Calculated properties

Q: What does ωB97X-D3(BJ) give for the reactant complex (RC) for the ligand-exchange reaction TaH₂F₃ + AlH₃ → TaH₃F₂ + AlH₂F in the gas phase (singlet)?
A: The Al-F distance (bond that the reaction forms) is 3.27 Å and the Al-F Mayer bond order (bond that the reaction forms) is 0.00.